First-principles data

When tetragonal HfTiV2Ge2 [I4mm, #107] is calculated with DFT (r2SCAN), the average net Bader charge per Hf atom is 1.38 e, the average net Bader charge per Ti atom is 1.26 e, the average net Bader charge per V atom is 0.48 e and the average net Bader charge per Ge atom is -1.79 e.
We ran DFT (r2SCAN) on rhombohedral CaLa2Rh [R-3m, #166] and found that its unsigned quadrupole coupling constant (QCC) of La is 1.94 MHz, its position of the highest-frequency peak in the lanthanum NQR spectrum is 0.416 MHz, its Vzz at the Rh nucleus is -1.49 ×10²¹ V/m² and its EFG asymmetry (Rh) is 0.00.